compound; symmetry; system; theory; result
CuInCrS4; Imma; neutral Cr interstitial, 28-atom cell; HSE06; "density of states within about 0.4 eV of the Fermi energy 0.163 states/eV per atom; spin polarization ratio near the Fermi energy 60.61 %; total spin moment ms of the cell 14 μ_B; highest spin moment of any atom 2.902 μ_B"
ilmenite-type CuVO3; R-3; -; HSE06; "theoretical widest DOS gap near the Fermi level EF 1.457 eV; theoretical energy separation between the highest filled and lowest empty states 1.457 eV"
Ti4CO5(100) surface; C2/m; 18.3 Å film; r²SCAN; workfunction 3.30 eV
Mo8Ru; I4/mmm; -; HISS; density of states within about 0.2 eV of the Fermi energy 0.601 states/eV per atom